Computed values

MnPt₇ in R-3m, rhombohedral was studied in DFT (PBEsol), where its elastic Debye temperature equals 284.1 K.

HfZr2N3 in P21/m was studied in DFT (r2SCAN), where its elastic Debye temperature equals 599.2 K.

Within DFT (PBEsol), MnRhNiIn in Pmmm, orthorhombic is found to have an elastic Debye temperature of 368.1 K.

Hf₃Sc₂In₃ in Immm, orthorhombic was studied in DFT (PBEsol), where its elastic Debye temperature equals 271.2 K.

B₆NP₅ in Pmm2, orthorhombic was studied in PET-MAD-S 1.6 (machine-learned potential), where its elastic Debye temperature equals 1003 K.

KHI2 in R-3m was studied in HISS, where its elastic Debye temperature equals 64.98 K.

Within DFT (r2SCAN), InGaN₂ in P3m1, trigonal is found to have an elastic Debye temperature of 467.9 K.

LuGaO₃ in Imma, orthorhombic was studied in DFT (r2SCAN), where its elastic Debye temperature equals 378.7 K.

ZnPbTe₂ in P4/mmm, tetragonal was studied in SG4, where its elastic Debye temperature equals 183.6 K.

CdAl₂O₄ in Imma, orthorhombic (on the lattice of CdFe2O4) was studied in DFT (r2SCAN), where its elastic Debye temperature equals 581.2 K.

Co₂PtAl₃ in Cmmm, orthorhombic was studied in DFT (PBEsol), where its elastic Debye temperature equals 483.3 K.

CaHOBr in P6₃mc, hexagonal was studied in DFT (r2SCAN), where its elastic Debye temperature equals 325.4 K.